First-principles data

With PBE, we obtain for HfV2C3 (C2/m) (on the lattice of HfTa2C3) a mean distance to the nearest neighbour of 2.204 Å and a mean distance from the V site to its 6 nearest neighbours of 2.234 Å. Calculations on tetragonal Ta4N5 (I4/m, no. 87) ((110) biaxial strain, ε_∥ = +2%, ε_⊥ = 0) with PBEsol yield a mean distance to the nearest neighbour of 2.128 Å, a shortest distance from N to its first shell of neighbours of 2.086 Å and a longest distance from N to its first shell of neighbours of 2.230 Å. Calculations on a sheet of WS2 (ε_yy = +3.2%, other strain components zero, y in-plane and ⊥ shortest lattice vector) with PBE yield a mean distance to the nearest neighbour of 2.423 Å, a height between the outermost atoms of 3.108 Å, a shortest distance from W to its first shell of neighbours of 2.423 Å and a longest distance from W to its first shell of neighbours of 2.447 Å. Calculations on tetragonal YTaAg3Ga3 (P-4m2, no. 115) ((110) biaxial strain, ε_∥ = +1.5%, ε_⊥ = 0) with r²SCAN yield a mean distance to the nearest neighbour of 2.863 Å, a shortest distance from Y to its first shell of neighbours of 3.041 Å and a longest distance from Y to its first shell of neighbours of 3.145 Å. With PBEsol, we obtain for SbSn2 (P2) (on the lattice of PbSn2) a mean distance to the nearest neighbour of 3.081 Å and a mean distance from the Sb site to its 6 nearest neighbours of 3.132 Å. Calculations on Ti3Ta2Nb3C4 (P3m1) (+3.6% biaxial strain in the (0001) plane, other dimensions held) with r²SCAN yield a mean distance to the nearest neighbour of 2.206 Å, a shortest distance from Ta to its first shell of neighbours of 2.204 Å and a longest distance from Ta to its first shell of neighbours of 2.216 Å. Calculations on cubic KBr (Fm-3m, no. 225) (using the KI cell parameters) with PBEsol yield a mean distance to the nearest neighbour of 3.503 Å and a mean distance from the Br site to its 6 nearest neighbours of 3.503 Å. Calculations on rhombohedral PtPd (R-3m, no. 166) (using the FePd cell parameters) with PBE yield a mean distance to the nearest neighbour of 2.684 Å and a mean distance from the Pt site to its 12 nearest neighbours of 2.703 Å. Calculations on trigonal PbSi3C3Sn (P3m1, no. 156) (using the GeSi3C3Sn cell parameters) with PBE yield a mean distance to the nearest neighbour of 1.998 Å and a mean distance from the Pb site to its 4 nearest neighbours of 2.644 Å. Calculations on rhombohedral Ga8P5As2Sb (R3m, no. 160) (using the In8P5As2Sb cell parameters) with PBEsol yield a mean distance to the nearest neighbour of 2.552 Å and a mean distance from the Ga site to its 4 nearest neighbours of 2.603 Å.